| Compound | Symmetry | Functional | Magnetic moment per atom [Bohr magnetons per atom] |
|---|---|---|---|
| VI₂·2H₂O | P-1 | r²SCAN+U+rVV10 | 0.0 |
| Fe2SbAs3 | Pm | DFT (r2SCAN) | 0.2 |
| Sr₃LaFe₂Ta₂O₁₂ | P1 | r²SCAN+U | 0.0 |
| LiScPu₂S₄ | P2/m | DFT (r2SCAN) | 0.0 |
| ScMn₆Sn₄Ge₂ | Amm2 | DFT (r2SCAN) | 0.0 |
| Fe₃GaB | C2/m | DFT (r2SCAN) | 0.0 |
| Ti₂In₅ | P4/mbm | DFT (r2SCAN) | 0.0 |
| NpO2Cl2 | Pnma | r²SCAN+U | 0.0 |
| K₂AcPu₃O₁₂ | C2/m | r²SCAN+U | 0.2 |
| Sr₆CaMg | I4/mmm | DFT (r2SCAN) | 0.2 |
| Nb₆FePd | I4/mmm | DFT (r2SCAN) | 0.0 |
| PaBr4 | I41/amd | r²SCAN+rVV10 | 0.0 |
| MgV₂(PO₄)₂ | C2/c | r²SCAN+U | 0.0 |
| Cs₃VCl₆ | P2₁/c | r²SCAN+U+rVV10 | 0.2 |
| RbGdO2 | R-3m | DFT (r2SCAN) | 0.0 |
| KZnPuSe₃ | Cmcm | r²SCAN+rVV10 | 0.8 |